Relaxed structures from a DFT study of interstitial Li at the threading edge (a-type) dislocation in AlN (P63mc)

They can include metastable forms and reference structures, such as a clean host or a free molecule. Learned potentials proposed many of the starting structures, and made any amorphous part.

The defect in the dipole's cell (Al340LiN340, charge +1), relaxed in r2SCAN:
681
Lattice="26.4386 0 -0.0002 1.6211 26.9622 -0.0001 0 0 9.9566" pbc="T T T"
Al 18.113 19.397 0.022
Al 15.103 19.555 0.006
Al 16.849 22.176 0.018
Al 13.696 22.295 0
Al 22.118 24.455 0
Al 19.893 22.106 0.131
N 9.002 9.066 1.82
N 22.248 16.163 1.822
N 25.134 16.338 1.844
N 23.649 18.876 1.788
N 22.148 0.144 1.907
N 18.876 0.208 1.912
N 25.445 0.233 1.9
N 2.335 0.405 1.898
N 15.541 0.418 1.905
N 5.659 0.585 1.899
N 12.233 0.597 1.904
N 8.949 0.675 1.903
N 20.542 2.826 1.899
N 23.774 2.819 1.897
N 0.604 2.913 1.896
N 17.292 2.924 1.902
N 3.921 3.083 1.897
N 13.981 3.115 1.901
N 7.281 3.3 1.901
N 10.63 3.322 1.904
N 18.991 5.532 1.894
N 22.17 5.476 1.891
N 25.356 5.503 1.891
N 2.14 5.621 1.895
N 15.782 5.667 1.9
N 5.432 5.838 1.903
N 12.493 5.897 1.907
N 8.985 6.253 1.932
N 20.66 8.193 1.881
N 23.724 8.168 1.879
N 26.782 8.247 1.879
N 17.622 8.312 1.884
N 3.348 8.432 1.877
N 14.643 8.509 1.881
N 6.233 8.722 1.856
N 11.779 8.791 1.855
N 22.208 10.871 1.869
N 25.199 10.903 1.867
N 19.231 10.978 1.875
N 1.71 11.084 1.871
N 16.303 11.193 1.881
N 4.613 11.344 1.869
N 13.399 11.418 1.872
N 7.503 11.613 1.856
N 10.498 11.638 1.857
N 23.706 13.547 1.852
N 20.747 13.615 1.861
N 26.627 13.729 1.863
N 17.855 13.886 1.881
N 3.087 13.995 1.871
N 14.934 14.086 1.88
N 6.009 14.224 1.868
N 9.002 14.314 1.868
N 12 14.264 1.872
N 19.411 16.576 1.881
N 1.563 16.651 1.869
N 16.473 16.766 1.887
N 4.498 16.864 1.872
N 13.516 16.919 1.883
N 7.492 16.98 1.875
N 10.512 16.997 1.878
N 21.091 19.212 1.863
N 26.391 19.291 1.864
N 18.108 19.431 1.9
N 2.895 19.496 1.874
N 5.92 19.624 1.879
N 15.106 19.569 1.895
N 8.987 19.68 1.883
N 12.058 19.661 1.888
N 24.024 21.754 1.89
N 20.045 22.026 1.933
N 27.372 22.025 1.89
N 4.169 22.2 1.889
N 16.87 22.165 1.914
N 7.365 22.308 1.89
N 10.538 22.338 1.894
N 13.701 22.288 1.9
N 22.1 24.408 1.93
N 25.482 24.503 1.901
N 2.385 24.699 1.897
N 18.684 24.713 1.904
N 5.684 24.87 1.895
N 15.417 24.862 1.907
N 8.94 24.971 1.897
N 12.173 24.968 1.901
Al 22.731 20.356 2.349
Al 22.256 17.863 2.436
Al 23.869 23.596 2.431
Al 20.268 23.796 2.424
Al 18.903 2.031 2.479
Al 22.155 1.966 2.478
Al 25.427 2.039 2.476
Al 2.296 2.199 2.476
Al 15.595 2.217 2.48
Al 5.631 2.388 2.477
Al 12.271 2.406 2.479
Al 8.956 2.491 2.478
Al 20.569 4.631 2.478
Al 23.768 4.622 2.477
Al 0.553 4.709 2.477
Al 17.358 4.73 2.479
Al 3.824 4.871 2.48
Al 14.092 4.909 2.482
Al 7.172 5.086 2.504
Al 10.728 5.121 2.497
Al 19.103 7.332 2.48
Al 22.186 7.274 2.478
Al 25.279 7.3 2.477
Al 1.913 7.412 2.48
Al 16.055 7.464 2.483
Al 4.919 7.605 2.483
Al 13.077 7.662 2.485
Al 7.762 7.916 2.487
Al 10.274 7.963 2.495
Al 20.691 9.983 2.476
Al 23.714 9.956 2.473
Al 26.726 10.037 2.474
Al 17.703 10.109 2.48
Al 3.246 10.228 2.474
Al 14.77 10.312 2.478
Al 6.148 10.501 2.471
Al 11.873 10.562 2.475
Al 9.007 10.765 2.471
Al 22.211 12.645 2.468
Al 25.211 12.677 2.468
Al 19.233 12.761 2.476
Al 1.713 12.873 2.47
Al 16.328 12.995 2.478
Al 4.617 13.132 2.471
Al 13.412 13.204 2.478
Al 7.527 13.363 2.475
Al 10.49 13.387 2.477
Al 23.732 15.296 2.458
Al 20.73 15.375 2.468
Al 26.651 15.504 2.464
Al 17.874 15.689 2.479
Al 3.096 15.787 2.47
Al 14.946 15.877 2.482
Al 6.025 15.997 2.475
Al 11.993 16.036 2.48
Al 9.005 16.082 2.478
Al 25.12 18.091 2.453
Al 1.494 18.442 2.469
Al 19.527 18.394 2.473
Al 4.445 18.646 2.474
Al 16.558 18.556 2.49
Al 13.553 18.701 2.484
Al 7.467 18.758 2.476
Al 10.515 18.775 2.479
Al 25.852 21.017 2.451
Al 18.425 21.202 2.483
Al 2.62 21.263 2.465
Al 5.801 21.403 2.471
Al 12.101 21.445 2.48
Al 15.24 21.351 2.483
Al 8.959 21.463 2.476
Al 27.219 23.804 2.47
Al 4.08 23.983 2.472
Al 16.999 23.952 2.484
Al 7.334 24.096 2.475
Al 10.552 24.129 2.478
Al 13.762 24.079 2.482
Al 22.127 26.27 2.481
Al 25.44 26.322 2.474
Al 2.333 26.492 2.474
Al 18.775 26.502 2.478
Al 5.654 26.664 2.475
Al 15.466 26.663 2.48
Al 8.939 26.771 2.476
Al 12.193 26.77 2.479
Li 21.813 22.289 3.555
N 7.729 7.832 4.342
N 10.303 7.86 4.344
N 9.011 10.734 4.328
N 23.732 15.288 4.33
N 20.713 15.36 4.345
N 26.656 15.497 4.348
N 22.238 17.861 4.298
N 25.086 18.101 4.32
N 22.64 20.567 4.305
N 18.9 2.047 4.391
N 22.155 1.981 4.389
N 25.425 2.058 4.386
N 2.296 2.226 4.386
N 15.599 2.233 4.391
N 5.636 2.415 4.391
N 12.272 2.426 4.395
N 8.959 2.512 4.393
N 20.57 4.64 4.382
N 23.767 4.634 4.38
N 0.549 4.724 4.38
N 17.362 4.74 4.385
N 3.82 4.893 4.385
N 14.1 4.923 4.389
N 7.195 5.123 4.393
N 10.724 5.144 4.396
N 19.108 7.327 4.372
N 22.186 7.274 4.37
N 25.274 7.3 4.369
N 1.901 7.406 4.367
N 16.071 7.451 4.371
N 4.89 7.582 4.361
N 13.111 7.631 4.364
N 20.688 9.974 4.364
N 23.714 9.951 4.361
N 26.731 10.027 4.361
N 17.697 10.092 4.368
N 3.253 10.21 4.362
N 14.767 10.289 4.368
N 6.154 10.474 4.353
N 11.872 10.53 4.354
N 22.207 12.637 4.353
N 19.218 12.744 4.361
N 25.22 12.667 4.351
N 1.727 12.857 4.358
N 16.315 12.973 4.369
N 4.633 13.111 4.359
N 13.401 13.182 4.365
N 7.538 13.344 4.351
N 10.485 13.367 4.353
N 17.861 15.668 4.371
N 3.106 15.768 4.36
N 14.936 15.859 4.373
N 6.033 15.983 4.36
N 11.987 16.022 4.366
N 9.006 16.072 4.362
N 1.48 18.426 4.358
N 19.499 18.369 4.368
N 16.553 18.543 4.386
N 4.439 18.639 4.367
N 13.551 18.694 4.379
N 7.465 18.756 4.37
N 10.514 18.772 4.373
N 25.815 21.034 4.386
N 18.369 21.194 4.4
N 2.601 21.272 4.382
N 5.793 21.413 4.38
N 15.236 21.354 4.392
N 8.957 21.472 4.38
N 12.102 21.451 4.385
N 23.774 23.57 4.377
N 20.385 23.707 4.377
N 27.195 23.827 4.387
N 4.073 24.006 4.385
N 17.027 23.965 4.406
N 7.334 24.115 4.385
N 10.555 24.144 4.387
N 13.772 24.093 4.394
N 22.119 26.291 4.405
N 25.428 26.332 4.392
N 2.329 26.519 4.387
N 18.792 26.505 4.393
N 5.655 26.691 4.388
N 15.472 26.681 4.395
N 8.943 26.792 4.389
N 12.196 26.789 4.392
Al 5.423 5.849 4.941
Al 12.507 5.905 4.939
Al 8.992 6.313 4.862
Al 9.005 9.007 4.942
Al 22.244 16.162 4.947
Al 25.129 16.333 4.949
Al 23.58 18.922 4.923
Al 22.155 0.185 4.97
Al 18.873 0.256 4.975
Al 25.453 0.265 4.965
Al 2.341 0.438 4.964
Al 15.535 0.448 4.973
Al 5.662 0.613 4.964
Al 12.227 0.623 4.968
Al 8.948 0.697 4.965
Al 23.779 2.847 4.964
Al 0.608 2.941 4.962
Al 20.543 2.854 4.967
Al 17.289 2.955 4.966
Al 3.923 3.113 4.96
Al 13.98 3.142 4.964
Al 7.282 3.331 4.955
Al 10.629 3.347 4.957
Al 18.995 5.546 4.963
Al 22.172 5.491 4.963
Al 25.355 5.52 4.96
Al 2.134 5.636 4.956
Al 15.791 5.68 4.958
Al 20.661 8.192 4.964
Al 23.725 8.17 4.962
Al 26.781 8.245 4.962
Al 17.624 8.304 4.966
Al 3.344 8.42 4.962
Al 14.649 8.492 4.965
Al 6.237 8.69 4.954
Al 11.775 8.751 4.957
Al 22.207 10.864 4.962
Al 25.206 10.895 4.961
Al 19.223 10.963 4.966
Al 1.722 11.068 4.961
Al 16.292 11.17 4.966
Al 4.628 11.321 4.96
Al 13.387 11.392 4.965
Al 7.518 11.583 4.959
Al 10.489 11.608 4.961
Al 23.71 13.538 4.957
Al 20.737 13.599 4.963
Al 26.641 13.715 4.957
Al 17.839 13.857 4.965
Al 3.106 13.971 4.959
Al 14.918 14.06 4.969
Al 6.026 14.201 4.962
Al 11.987 14.242 4.967
Al 9.004 14.297 4.963
Al 19.396 16.535 4.963
Al 1.574 16.625 4.958
Al 16.46 16.738 4.976
Al 4.507 16.845 4.964
Al 13.505 16.899 4.974
Al 7.495 16.967 4.966
Al 10.508 16.984 4.969
Al 21.082 19.115 4.982
Al 26.363 19.26 4.962
Al 18.099 19.395 4.999
Al 2.88 19.48 4.968
Al 5.914 19.618 4.968
Al 15.096 19.553 4.984
Al 8.983 19.677 4.97
Al 12.052 19.654 4.974
Al 24.077 21.755 4.972
Al 27.372 22.036 4.966
Al 4.167 22.213 4.967
Al 16.82 22.171 4.995
Al 7.363 22.319 4.968
Al 10.534 22.347 4.971
Al 13.689 22.295 4.978
Al 22.121 24.499 5.014
Al 25.478 24.529 4.965
Al 2.388 24.729 4.966
Al 18.685 24.745 4.992
Al 5.686 24.894 4.966
Al 15.409 24.887 4.979
Al 8.94 24.99 4.967
Al 12.169 24.987 4.971
Al 19.745 22.143 5.167
N 6.232 8.722 6.834
N 11.779 8.791 6.834
N 9.002 9.066 6.798
N 22.208 10.874 6.847
N 25.199 10.906 6.846
N 1.709 11.086 6.849
N 4.613 11.344 6.847
N 7.503 11.613 6.834
N 10.498 11.638 6.835
N 20.749 13.621 6.84
N 23.704 13.555 6.831
N 26.625 13.735 6.841
N 3.087 13.996 6.849
N 6.009 14.224 6.846
N 9.002 14.314 6.846
N 22.247 16.183 6.8
N 25.125 16.354 6.822
N 1.562 16.652 6.847
N 23.627 18.952 6.784
N 21.071 19.234 6.848
N 26.39 19.295 6.84
N 22.145 0.148 6.885
N 18.878 0.214 6.889
N 25.442 0.23 6.878
N 2.334 0.404 6.876
N 15.547 0.411 6.883
N 5.659 0.585 6.878
N 12.235 0.596 6.883
N 8.95 0.675 6.881
N 20.542 2.828 6.877
N 23.774 2.82 6.875
N 0.604 2.912 6.875
N 17.292 2.925 6.88
N 3.92 3.083 6.876
N 13.983 3.113 6.88
N 7.281 3.3 6.879
N 10.631 3.321 6.882
N 18.991 5.533 6.872
N 22.17 5.477 6.869
N 25.356 5.504 6.869
N 2.14 5.621 6.873
N 15.782 5.667 6.878
N 5.432 5.838 6.881
N 12.493 5.896 6.886
N 8.985 6.253 6.91
N 20.66 8.194 6.86
N 23.724 8.17 6.857
N 26.781 8.248 6.857
N 17.622 8.312 6.862
N 3.347 8.432 6.855
N 14.643 8.509 6.859
N 19.231 10.98 6.853
N 16.303 11.193 6.859
N 13.399 11.418 6.851
N 17.855 13.887 6.859
N 14.933 14.085 6.858
N 12 14.264 6.851
N 19.408 16.579 6.859
N 16.47 16.764 6.865
N 4.497 16.864 6.851
N 13.515 16.918 6.861
N 7.491 16.98 6.853
N 10.511 16.996 6.856
N 18.094 19.427 6.879
N 2.892 19.495 6.853
N 5.918 19.624 6.858
N 15.1 19.568 6.874
N 8.985 19.68 6.862
N 12.056 19.66 6.866
N 24.029 21.76 6.882
N 19.978 22.011 6.917
N 27.37 22.023 6.87
N 4.168 22.2 6.868
N 16.857 22.159 6.893
N 7.365 22.308 6.869
N 10.537 22.338 6.872
N 13.697 22.288 6.879
N 22.104 24.426 6.916
N 25.461 24.494 6.88
N 2.382 24.698 6.875
N 18.722 24.689 6.89
N 5.683 24.87 6.874
N 15.422 24.86 6.885
N 8.94 24.971 6.876
N 12.174 24.968 6.88
Al 6.148 10.501 7.449
Al 9.007 10.765 7.45
Al 22.211 12.648 7.446
Al 25.209 12.681 7.446
Al 1.711 12.876 7.448
Al 4.616 13.133 7.45
Al 23.727 15.306 7.436
Al 20.733 15.385 7.446
Al 26.644 15.513 7.441
Al 3.094 15.787 7.449
Al 22.255 17.894 7.406
Al 25.098 18.115 7.421
Al 1.489 18.442 7.449
Al 22.665 20.448 7.424
Al 25.844 21.018 7.438
Al 2.618 21.263 7.445
Al 27.21 23.804 7.446
Al 18.902 2.033 7.46
Al 22.155 1.967 7.457
Al 25.426 2.037 7.454
Al 2.296 2.198 7.455
Al 15.598 2.213 7.459
Al 5.631 2.388 7.455
Al 12.272 2.405 7.458
Al 8.956 2.49 7.456
Al 20.569 4.632 7.457
Al 23.768 4.623 7.455
Al 0.553 4.708 7.455
Al 17.358 4.73 7.458
Al 3.824 4.871 7.458
Al 14.092 4.908 7.46
Al 7.172 5.086 7.482
Al 10.728 5.121 7.475
Al 19.103 7.332 7.459
Al 22.186 7.275 7.456
Al 25.279 7.301 7.455
Al 1.913 7.413 7.458
Al 16.055 7.464 7.462
Al 4.919 7.605 7.461
Al 13.077 7.661 7.463
Al 7.762 7.916 7.466
Al 10.273 7.963 7.474
Al 20.692 9.984 7.454
Al 23.713 9.958 7.451
Al 26.725 10.039 7.452
Al 17.703 10.11 7.458
Al 3.245 10.229 7.452
Al 14.77 10.312 7.457
Al 11.873 10.562 7.453
Al 19.235 12.764 7.454
Al 16.328 12.995 7.456
Al 13.412 13.203 7.456
Al 7.527 13.363 7.454
Al 10.489 13.387 7.456
Al 17.874 15.69 7.458
Al 14.945 15.875 7.461
Al 6.024 15.997 7.453
Al 11.993 16.035 7.459
Al 9.005 16.082 7.456
Al 19.518 18.396 7.456
Al 4.443 18.646 7.452
Al 16.551 18.552 7.47
Al 13.55 18.7 7.463
Al 7.466 18.758 7.454
Al 10.514 18.775 7.458
Al 18.401 21.19 7.486
Al 15.234 21.35 7.467
Al 5.8 21.403 7.45
Al 12.099 21.444 7.459
Al 8.958 21.463 7.455
Al 23.825 23.575 7.457
Al 20.34 23.719 7.483
Al 17.013 23.948 7.46
Al 4.078 23.983 7.45
Al 7.334 24.096 7.453
Al 10.552 24.129 7.457
Al 13.764 24.078 7.46
Al 22.124 26.277 7.47
Al 25.434 26.315 7.452
Al 2.331 26.491 7.453
Al 18.787 26.486 7.459
Al 5.653 26.663 7.453
Al 15.469 26.66 7.459
Al 8.939 26.77 7.455
Al 12.194 26.77 7.457
N 22.186 7.273 9.349
N 25.274 7.3 9.347
N 1.901 7.406 9.345
N 16.071 7.45 9.349
N 4.89 7.582 9.339
N 13.111 7.632 9.343
N 7.729 7.832 9.32
N 10.303 7.86 9.323
N 23.714 9.949 9.339
N 20.688 9.973 9.342
N 26.732 10.026 9.339
N 17.697 10.091 9.346
N 3.253 10.21 9.34
N 14.767 10.289 9.346
N 6.154 10.474 9.331
N 11.872 10.531 9.333
N 9.011 10.734 9.307
N 22.208 12.635 9.33
N 19.217 12.742 9.339
N 25.222 12.665 9.328
N 1.728 12.856 9.335
N 16.316 12.973 9.348
N 4.633 13.111 9.337
N 13.401 13.183 9.343
N 7.538 13.344 9.329
N 10.485 13.367 9.331
N 23.735 15.281 9.309
N 20.712 15.354 9.322
N 26.659 15.493 9.325
N 17.863 15.668 9.35
N 3.107 15.768 9.338
N 6.034 15.983 9.338
N 11.988 16.023 9.345
N 9.007 16.072 9.34
N 22.241 17.839 9.264
N 25.1 18.089 9.288
N 1.481 18.427 9.338
N 19.508 18.366 9.349
N 4.439 18.639 9.345
N 7.466 18.756 9.348
N 18.9 2.043 9.372
N 22.154 1.978 9.369
N 25.426 2.059 9.364
N 2.297 2.227 9.364
N 15.598 2.234 9.369
N 5.637 2.415 9.369
N 12.271 2.427 9.373
N 8.959 2.512 9.371
N 20.57 4.639 9.361
N 23.767 4.633 9.359
N 0.549 4.725 9.359
N 17.363 4.739 9.363
N 3.821 4.893 9.363
N 14.1 4.924 9.367
N 7.195 5.123 9.371
N 10.724 5.144 9.374
N 19.108 7.326 9.35
N 14.938 15.86 9.352
N 16.561 18.546 9.366
N 13.555 18.695 9.358
N 10.515 18.773 9.352
N 22.636 20.517 9.36
N 25.807 21.032 9.367
N 18.411 21.198 9.401
N 2.6 21.272 9.361
N 5.793 21.413 9.358
N 15.251 21.356 9.376
N 8.958 21.472 9.359
N 12.107 21.451 9.364
N 23.818 23.596 9.387
N 20.344 23.767 9.402
N 27.201 23.828 9.363
N 4.074 24.006 9.363
N 17.022 23.967 9.379
N 7.334 24.115 9.363
N 10.556 24.144 9.365
N 13.772 24.093 9.372
N 22.122 26.281 9.389
N 25.434 26.337 9.369
N 2.331 26.52 9.365
N 18.786 26.509 9.372
N 5.656 26.691 9.366
N 15.472 26.681 9.374
N 8.943 26.792 9.367
N 12.196 26.789 9.37
Al 8.992 6.313 9.841
Al 22.154 0.178 9.946
Al 25.454 0.267 9.941
Al 2.341 0.438 9.942
Al 15.535 0.448 9.948
Al 5.662 0.613 9.942
Al 12.227 0.622 9.946
Al 8.948 0.697 9.943
Al 23.779 2.845 9.942
Al 0.609 2.942 9.94
Al 20.543 2.851 9.945
Al 17.289 2.953 9.944
Al 3.923 3.113 9.939
Al 13.98 3.142 9.941
Al 7.282 3.331 9.933
Al 10.629 3.347 9.935
Al 18.995 5.545 9.941
Al 22.172 5.49 9.941
Al 25.355 5.519 9.938
Al 2.134 5.636 9.934
Al 15.791 5.679 9.936
Al 5.423 5.849 9.919
Al 12.507 5.905 9.917
Al 20.661 8.191 9.942
Al 23.725 8.169 9.94
Al 26.781 8.244 9.94
Al 17.624 8.304 9.944
Al 3.344 8.42 9.94
Al 14.649 8.492 9.943
Al 6.237 8.69 9.933
Al 11.775 8.752 9.935
Al 9.005 9.007 9.92
Al 22.207 10.862 9.941
Al 25.207 10.893 9.939
Al 19.222 10.962 9.944
Al 1.722 11.067 9.939
Al 16.293 11.17 9.944
Al 4.628 11.321 9.938
Al 13.387 11.393 9.943
Al 7.518 11.583 9.938
Al 10.489 11.609 9.94
Al 23.712 13.533 9.935
Al 20.737 13.595 9.941
Al 26.642 13.712 9.935
Al 17.84 13.857 9.943
Al 3.107 13.971 9.937
Al 14.919 14.061 9.947
Al 6.026 14.202 9.94
Al 11.988 14.242 9.945
Al 9.004 14.297 9.941
Al 22.244 16.15 9.922
Al 25.133 16.327 9.926
Al 19.4 16.534 9.941
Al 1.574 16.626 9.936
Al 4.508 16.845 9.942
Al 7.495 16.967 9.944
Al 10.508 16.984 9.947
Al 23.59 18.887 9.888
Al 21.105 19.11 9.948
Al 26.36 19.261 9.938
Al 2.881 19.481 9.945
Al 5.915 19.619 9.946
Al 8.984 19.677 9.948
Al 24.029 21.761 9.922
Al 27.366 22.035 9.94
Al 4.166 22.213 9.944
Al 7.364 22.319 9.946
Al 10.536 22.346 9.949
Al 25.486 24.532 9.935
Al 2.389 24.729 9.943
Al 18.685 24.737 9.95
Al 5.687 24.894 9.944
Al 8.941 24.989 9.946
Al 12.17 24.986 9.949
Al 18.873 0.246 9.95
Al 16.463 16.739 9.955
Al 13.506 16.9 9.952
Al 12.055 19.655 9.953
Al 15.411 24.885 9.954
